## Cd2SPo (110) surface in I-42d, #122, slab thickness = 6.7 Å
r2SCAN results
E_vac − E_CBM: 3.9 eV

## MnCoNiSe3 in P2_1/m, #11
r2SCAN+rVV10 results
remark: doubtful
volume per atom: 19 Å³ per atom

## TiNb3C2N2 in I4/mmm, (100) surface, 6.6 Å film
r2SCAN results
WF: 3.2 eV

## LaAgOSe (100) surface in P4/nmm, #129, slab thickness = 4.1 Å
PBEsol results
E_vac − E_CBM: 3.4 eV

## Sc4SnSe3 in Cmmm, #65
HSE06 results
volume per atom: 21 Å³ per atom

## ordered InSe0.5S0.5 (110) surface in Pmn2_1, #31, slab thickness = 3.8 Å
vdW-DF3-opt1 results
VBM depth below vacuum: 5.8 eV

## ordered In0.875Ga0.125P0.875Sb0.125 in Cm, #8, neutral In interstitial, 32-atom simulation cell
HSE06 results
calculated electronic gap between occupied and empty levels: 0.000 eV

## Pd2CuAl (100) surface in I4/mmm, #139, slab thickness = 12.0 Å
rev-vdW-DF2 results
remark: doubtful: it includes the strain energy of another functional's geometry
E_surf: 1.8 J/m^2

## GeSi2 in P6_3/mmc, #194, substitutional Ga impurity at the Ge site, substituted fraction x = 1/12
HSE06 results
calculated widest band gap in the vicinity of the Fermi level: 0.369 eV
calculated electronic gap between occupied and empty levels: 0.000 eV

## Ba5Sr2Au2 in P-3m1, (11-20) surface, 6.7 Å film
AM05 results
WF: 1.0 eV

## ordered W1.5Mo1.5Al in Pmm2, #25, substitutional Hf impurity at the W site (site 1 of 2), substituted fraction x = 1/12
PBEsol results
density of states within about 0.4 eV of the Fermi energy: 0.398 states/eV per atom

## Cs2CaI4 (100) surface in I4/mmm, #139, slab thickness = 9.1 Å
HSE06 results
E_surf: 0.1 J/m^2

## ZrTiNb2N4 in P3m1, neutral N vacancy (next to 3 Nb and 3 Zr), 32-atom cell
HSE06 results
density of states within about 0.4 eV of the Fermi energy: 0.264 states/eV per atom

## Sn4AsSeS2 in P2/m, #10, substitutional I impurity at the S site (site 1 of 2), substituted fraction x = 1/8
MACE-MPA-0 (machine-learned potential) results
substitution energy: 0.4 eV

## SrCuS2 in Cmcm
PET-OMAD-S (machine-learned potential) results
volume per atom: 22 Å³ per atom

## ScPt5Zn4 (110) surface in P4/mmm, #123, slab thickness = 6.1 Å
r2SCAN results
remark: doubtful
density of states within about 0.2 eV of the Fermi energy: 0.351 states/eV per atom

## Y6RhZn in C2/m, Al substituting for Zn, 1 in 4
HSE06 results
density of states within about 0.4 eV of the Fermi energy: 0.907 states/eV per atom

## Pt7Sb in Fm-3m, #225, neutral Pt vacancy (next to 12 Pt), 32-atom simulation cell, Pt-rich chemical potentials
PET-OMAD-S (machine-learned potential) results
E_f: 1.2 eV

## ordered SrScAgTe0.5Se2.5 in Cm, #8
r2SCAN results
m_e*: 0.83 m_e

## Pd2Cu7 (10-10) surface in P-31m, #162, slab thickness = 7.8 Å
HSE06 results
calculated energy gap: 0.0 eV

## CaY2Pd in P4/mmm, #123
MACE-MPA-0 (machine-learned potential) results
lowest optical-branch frequency at the BZ center (negative for an imaginary mode): 61.18 cm⁻¹

## VCo3 in Pm-3m, Pb substituting for V, 1 in 8
BEEF-vdW results
density of states within about 0.4 eV of the Fermi energy: 1.207 states/eV per atom

## Hf2Zr3NbN6 in P4mm, #99, substitutional C impurity at the N site (next to 1 Hf and 5 Zr), x_C = 8.33%
r2SCAN results
lattice parameter a: 3.211 Å
lattice constant c: 13.68 Å
mean distance between the dopant and its 6 nearest neighbours: 2.264 Å
change in average atomic volume: 0.726 %

## Ge3Se2Te (010) surface in P2_1/m, #11, slab thickness = 6.1 Å
HISS results
calculated energy gap: 0.8 eV

## ordered Hf0.8Zr0.2Se1.6Te0.4 in P3m1, #156, neutral Se vacancy (site 5 of 8), relative to the pure elements, supercell of 45 atoms
r2SCAN+D3(BJ) results
E_f: 3.6 eV

## YZnGa2 in P4/mmm, #123
vdW-DF3-opt2 results
density of states within about 0.4 eV of the Fermi energy: 0.367 states/eV per atom

## Rb4MnBr6 in R-3c, #167, neutral Rb vacancy (8-fold site), 44-atom simulation cell
HISS results
calculated widest band gap in the vicinity of the Fermi level: 4.702 eV
calculated electronic gap between occupied and empty levels: 0.050 eV
total spin moment per cell: 19 μ_B
largest atomic spin magnetic moment: 4.678 μ_B

## Ti2VPd8 in C2/m, #12
PBEsol results
lattice parameter a: 13.80 Å
unit-cell parameter b: 3.896 Å
lattice constant c: 6.252 Å
mass density: 10.38 g/cm^3
mean nearest-neighbour (NN) spacing: 2.635 Å
angle β between the conventional lattice vectors a and c: 108.4 degrees

## Sc5PtNi4 in P4/mmm, (110) surface, 8.9 Å film
HISS results
remark: doubtful: it includes the strain energy of another functional's geometry
E_surf: 1.3 J/m^2

## V6CrRu in P4/mmm, #123
WC results
volume per atom: 13 Å³ per atom

## Sb4Se3Te3 in Cm, sheet, 1 layer
rev-vdW-DF2 results
remark: doubtful
VBM depth below vacuum: 5.4 eV

## Ti5Sb (010) surface in Cmmm, #65, slab thickness = 19.5 Å
LDA results
WF: 4.0 eV